Computed values

With r2SCAN meta-GGA, we obtain for Ba in Cu a stacking-fault energy slope of -7.21 mJ/m² per at.%, a γSF of the pure metal of 51.1 mJ/m² and an excess volume per solute atom of 25.4 Å³.
With r2SCAN meta-GGA, we obtain for Tc in Cu a stacking-fault energy slope of 0.608 mJ/m² per at.%, a γSF of the pure metal of 51.1 mJ/m² and an excess volume per solute atom of 4.33 Å³.
Calculations on the Cu host with Ni solute with r2SCAN meta-GGA yield a stacking-fault energy slope of 2.22 mJ/m² per at.%, a γSF of the pure metal of 51.1 mJ/m² and an excess volume per solute atom of -1.34 Å³.
With r2SCAN meta-GGA, we obtain for P in Cu a stacking-fault energy slope of -7.39 mJ/m² per at.%, a γSF of the pure metal of 51.1 mJ/m² and an excess volume per solute atom of 1.30 Å³.